tetragonal Ba4Sr4Ca4H5F19 [P-42m, tetragonal]; HSE; computed E_g (direct): 4.84 eV; bandgap calculated with spin–orbit coupling (SOC): 4.84 eV; energy above the lowest-energy combination of other phases: 46 meV atom⁻¹
Li2CaTiO4 [Pmn21]; HSE; computed E_g (direct): 6.66 eV